Computed values

At the r²SCAN+rVV10 level, Ca₂ScNbSb₂(001) surface (P-4m2) shows a surface energy γ of 0.58 J/m².
At the DFT (PBE) level, iridium monosilicide(10-12) surface (P6₃/mmc) (remark: perhaps lowered by a distortion) shows a surface energy γ of 1.59 J/m².